Computed values

- Sc2CaCs2S5 (R3m, #160): r²SCAN+rVV10 mass fraction released as S in the first step 3.8 %
- La5LiS8 (I-4, #82): r²SCAN mass fraction released as S in the first step 6.7 %
- perovskite CaZrS3 (Pnma): r²SCAN mass fraction released as S in the first step 3.5 %
- RbCuZrS3 (P21/m): r²SCAN+rVV10 mass fraction released as S in the first step 7.1 %